DFT results

* diamond-cubic Ge in Fd-3m, C on Ge's site next to N on Ge's site, at the measured lattice, charge -3, C1 symmetry, atom: the defect's N, with 1 C and 1 Ge as neighbours: r2SCAN single-atom spring constant k_max along the stiffest direction with all other atoms clamped 77.4 eV/Å², on-site IFC (intermediate axis, other atoms fixed) 6.35 eV/Å², smallest eigenvalue of the on-site force-constant matrix with all other atoms held fixed 2.91 eV/Å²
* 4H-SiC, Si_C-Si_C pair, 4H polytype, charge +1, Cs symmetry, atom: the defect's Si, with 4 Si as neighbours: r2SCAN single-atom spring constant k_max along the stiffest direction with all other atoms clamped 28.1 eV/Å², on-site IFC (intermediate axis, other atoms fixed) 27.0 eV/Å², smallest eigenvalue of the on-site force-constant matrix with all other atoms held fixed 16.3 eV/Å²